Simulation summary

[r²SCAN on HSE06 geometries] HfO2 [Pca21], Ti on Hf's site next to interstitial H, charge -3, spin 1, about C1 symmetry, nucleus: Ti with 7 O at 2.18 to 2.41 Å, part of the defect and with the most spin (remark: transition-metal guests' couplings missed their lab check; the electron may be partly the host's own; the orbital term is left out, and may be large; in a test radical the isotropic part was over 25% off the all-electron value): axial ⁴⁷Ti hyperfine coupling b (A∥ = a + 2b) = -1.79 MHz
[r²SCAN on HSE06 geometries] rutile titanium dioxide, Al-for-Ti substitution neighboring a F-for-O substitution, charge -1, spin 1/2, about C1 symmetry, nucleus: Ti with 6 O at 1.88 to 2.06 Å, 2.89 Å from the atom with the most spin (remark: hardly checked against measurements for such a metal; the orbital term is left out, and may be large; in a test radical the isotropic part was over 25% off the all-electron value): axial ⁴⁷Ti hyperfine coupling b (A∥ = a + 2b) = 1.64 MHz